Computed values

When the reaction Si-O + H2 → Si-H + H-O of one molecule with one Si-O bond in organosilicate glass (SiCOH) with one methyl group to three Si (modelled as Si30C10O55H30) (at one 1.61 Å bond picked as typical, with the attacked Si bonded to 4 O, and the leaving O to 2 Si at an angle of 142° to the bond) is calculated with rev-vdW-DF2 on r2SCAN+rVV10 geometries (remark: the same calculation in r2SCAN+rVV10 missed its lab check on reaction energies; the glass is a bond-switching model), the reaction energy relative to the gas-phase molecule and the pristine glass (negative = exothermic) is 1.28 eV.
When the gas-phase dissociative electron attachment e⁻ + Al(vinyl)Cl → Al(vinyl) + Cl⁻ is calculated with r2SCAN-D4//ωB97X-D3(BJ) (remark: not checked against measurements), the minimum energy thermochemically required for the reaction at 0 K is 0.33 eV.